Relaxed structures from a DFT study of the gas-phase ligand exchange Pt(CH3)3Cp + SiH3N(CH3)2 → Pt(N(CH3)2)(CH3)2Cp + SiH3CH3

They can include metastable forms and fragments. Learned potentials proposed many of the starting structures.

A free molecule (9 C, 17 H, 1 N and 1 Pt atoms, singlet), relaxed in ωB97X-D3(BJ):
28
pbc="F F F"
Pt -0.28 0.365 -0.195
C 0.868 2.054 -0.324
H 1.853 1.784 -0.725
H 0.385 2.793 -0.98
H 0.983 2.486 0.683
C -0.053 0.326 -2.229
H -0.429 1.257 -2.677
H -0.624 -0.524 -2.634
H 1.012 0.202 -2.464
C 1.31 -2.016 -0.51
H 2.297 -2.514 -0.551
H 0.686 -2.587 0.214
H 0.849 -2.112 -1.504
N 1.492 -0.617 -0.163
C 2.11 -0.51 1.147
H 2.261 0.545 1.418
H 3.104 -0.994 1.123
H 1.53 -0.995 1.964
C -2.176 -0.919 0.225
H -2.41 -1.837 -0.314
C -2.555 0.412 -0.158
H -3.117 0.688 -1.049
C -2.075 1.312 0.835
H -2.209 2.393 0.834
C -1.394 0.546 1.842
H -0.929 0.937 2.745
C -1.467 -0.821 1.454
H -1.021 -1.656 1.995
